DFT results

We ran the Bethe-Salpeter equation (on r2SCAN's bands, from HSE06's gap) on orthorhombic MgGeN2 (Pna21) (gap: HSE06) and found that its excitation energy of the lowest bright exciton (using the HSE06 band gap) is 4.02 eV. When trigonal AlSnO3 (P-31m, no. 162) (gap: HSE06) is calculated with the Bethe-Salpeter equation (on r2SCAN's bands, from HSE06's gap), the excitation energy of the lowest bright exciton (using the HSE06 band gap) is 3.13 eV. We ran the Bethe-Salpeter equation (on r2SCAN's bands, from HSE06's gap) on Pb6GeO8 (P63mc) (gap: HSE06) and found that its excitation energy of the lowest bright exciton (using the HSE06 band gap) is 3.08 eV. We ran the Bethe-Salpeter equation (on r2SCAN's bands, from HSE06's gap) on Ta2P4O15 (P21) (gap: HSE06) and found that its excitation energy of the lowest bright exciton (using the HSE06 band gap) is 4.94 eV. When rhombohedral Y6WO12 (R-3, no. 148) (gap: HSE06) is calculated with the Bethe-Salpeter equation (on r2SCAN's bands, from HSE06's gap), the excitation energy of the lowest bright exciton (using the HSE06 band gap) is 3.88 eV.